Sc3ZnO (Pm-3m) / DFT-r2SCAN / elongation of the equilibrium morphology 1 / Wulff shape flatness 1 / fraction of the Wulff shape covered by the predominant {hkl} family 48 % / weighted surface energy of the Wulff shape 1.499 J/m² / E_f of a 5 nm nanoparticle -1.322 eV atom⁻¹ / degree of sphericity of the equilibrium crystal habit 0.95